{"compound": "FeCl3", "system": "sheet", "method": "DFT (PBE)", "electron affinity χ [eV]": 6.5}
{"compound": "monoclinic VTi3Si4", "space_group": "Pm, #6", "method": "WC", "remark": "doubtful: it includes the strain energy of another functional's geometry", "E_form [eV atom⁻¹]": -0.7}